Computed values

## tantalum hemicarbide (P-3m1), bismuth on the carbon site (BiC), chemical potentials bounded by the elemental phases or spontaneous vacancy formation, competing compounds not considered
RPBE on r²SCAN geometries results
remark: not checked against measurements
solution energy of Bi under Ta-rich conditions, relative to bulk Bi: 8.93 eV
solution energy of Bi under C-rich conditions, relative to bulk Bi: 10.92 eV

## zirconium diboride (P6/mmm), cadmium on the zirconium site (CdZr)
DFT-r2SCAN results
remark: not checked against measurements; may not be converged with the cell's size
solution energy of Cd relative to bulk Cd and bulk Zr: 5.59 eV

## an extra Rh atom in amorphous SiOₓ with x = 1.75, charge 0, mean over cells' lowest sites
DFT-r2SCAN results
remark: not checked against measurements; the glass is a bond-switching model
solution energy relative to bulk Rh: 2.33 eV
dissolution energy with respect to a free Rh atom: -3.08 eV

## amorphous ZrSiO4 with one added La atom, charge state q = +3, electron chemical potential at midgap, average over the cells' most stable sites
r²SCAN+rVV10 on r²SCAN geometries results
remark: not checked against measurements; a learned potential made the glass
solution energy relative to bulk La: -6.14 eV
dissolution energy with respect to a free La atom: -10.35 eV

## titanium disilicide (Cmcm), S bound to the Ti vacancy, Ti vacancy creation plus S insertion beside 8 Si, chemical potentials set by S2 gas and pure titanium
RPBE on rescaled r²SCAN geometries results
remark: not checked against measurements
solution energy E_sol excluding zero-point energy: 3.91 eV
solution energy E_sol with r²SCAN ZPE: 3.94 eV

## amorphous LaAlO3, one Ne atom, at one cell's lowest site, centred 2.43 Å from the nearest atom of the undisturbed glass, closest contact Ne to O 2.57 Å
PBE0-D3(BJ) on r²SCAN+rVV10 geometries results
remark: not checked against measurements; a learned potential made the glass
E_sol (vs. free gas, < 0 if bound): 0.50 eV

## ZrN (Fm-3m), interstitial Re
RPBE on r²SCAN geometries results
remark: not checked against measurements
solution energy of Re relative to bulk Re: 9.68 eV

## palladium silicide (P-62m), germanium on the palladium site (GePd), most favorable crystallographically distinct site, rich conditions limited only by the pure elements or spontaneous vacancies, no other intermetallics or compounds included
DFT-r2SCAN results
remark: not checked against measurements
solution energy of Ge under Pd-rich conditions, relative to bulk Ge: 2.05 eV
solution energy of Ge under Si-rich conditions, relative to bulk Ge: 1.01 eV